Compound, Symmetry, System, Method, Result
Zn₃HgSSe₃ (010) surface, #8, 8.0-Å-thick slab, PET-MAD-S 1.6 (machine-learned potential), specific surface energy 0.36 J/m2
PtK₄P₂, #166, "neutral Pt antisite on the P site (PtP), 28 atoms per supercell, pure elements as reference", PET-OMat-S (machine-learned potential), defect formation enthalpy ΔHf 1.40 eV